Simulation summary

PBEsol ΔSCF on r2SCAN+rVV10 geometries predicts that an O atom (in ClMoO2; bonded to Mo; accepting an H bond from O; one of 2 alike) of reacted MoO2Cl2 (split into ClMoO2 (on O) and Cl (on Ga)) on amorphous InGaZnO₄ with 6.9 OH groups/nm² (θ = 0.86 nm⁻²) (remark: not checked against measurements; one small patch, and a learned potential made the glass; the surface is metastable, as it has a lower form; other products may be lower) has a ΔBE(O 1s) vs. O bonded to Mo in MoO₂Cl₂(g) of -2.43 eV.
ωB97X-D3(BJ) predicts that gaseous InMe3(NH3)⁺ (doublet, cation of: amminetrimethylindium) has a max. bond angle C-In-N of 100 deg.